Simulation summary

Crystal	Case	Functional	Remark	Thermochemical threshold energy at 0 K [eV]
NiF + O⁺ + 2e⁻ channel in the electron ionization of gas-phase NiOF	-	CCSD(T)//ωB97X-D3(BJ)	not checked against measurements; some of this molecule's thresholds have a large triples correction	17.67
loss of O⁻ from CF3CO on gas-phase electron attachment to leave neutral CF3C	parent molecule: trifluoroacetyl radical	ωB97M-V//ωB97X-D3(BJ)	not checked against measurements	6.59
gas-phase dissociative electron attachment e⁻ + isoprene → CH2CHCCH2⁻ + CH3	parent molecule: 2-methyl-1,3-butadiene	PBE0-D3(BJ)//ωB97X-D3(BJ)	not checked against measurements	3.15
the gas-phase dissociative ionization e⁻ + MoCpMe(CO) → MoMe(CO)⁺ + Cp + 2 e⁻	-	r²SCAN-D4//ωB97X-D3(BJ)	not checked against measurements; a ground state's spin is unsure	10.76
the gas-phase dissociative ionization e⁻ + AlCl2(StBu) → AlCl2⁺ + StBu + 2 e⁻	-	B2GP-PLYP-D3(BJ)//ωB97X-D3(BJ)	not checked against measurements	11.64
gas-phase dissociative electron attachment e⁻ + HfF4(NCMe) → HfF4⁻ + MeCN	NCMe: acetonitrile	B2GP-PLYP-D3(BJ)//ωB97X-D3(BJ)	not checked against measurements	0.46
gas-phase dissociative electron attachment e⁻ + Mo(NtBu)Cl2 → Mo(NtBu)Cl⁻ + Cl	-	PBE0-D3(BJ)//ωB97X-D3(BJ)	not checked against measurements	3.19
gas-phase ion-pair formation e⁻ + toluene → C7H7⁺ (SMILES Cc1[c]cccc1) + H⁻ + e⁻	-	CCSD(T)//ωB97X-D3(BJ)	not checked against measurements	12.05